1. F₆InThTl in Pm, monoclinic: DFT-HSE06 heat of formation -3.17 eV per atom
2. B₂CuIr₇Lu₃ in C2, monoclinic, non-spin-polarized: DFT-r2SCAN heat of formation -0.58 eV per atom